In<sub>3</sub>P<sub>2</sub>As in Pm, monoclinic, neutral In-on-As antisite (site 2 of 2), 24-atom cell, from the pure elements by DFT (r2SCAN) (remark: doubtful) => formation energy 2.3 eV
Ag<sub>7</sub>In in Fm-3m, cubic, substitutional Sn impurity at the In site, 1 in 4 by DFT (r2SCAN) => a-axis length 8.296 Å, mean distance between the dopant and its 12 nearest neighbours 2.944 Å, ΔV<sub>atom</sub>/V<sub>atom</sub> 0.273 %
ZrTiI<sub>4</sub>, neutral Ti-on-Zr antisite in a sheet, 36-atom cell, from the pure elements by DFT-PBEsol => formation energy 0.6 eV
Ba2SrSn2Sb4 in C2/m, (010) surface, 10.7 Å film by SG4 (remark: doubtful: it includes the strain energy of another functional's geometry) => E<sub>surf</sub> 0.5 J/m²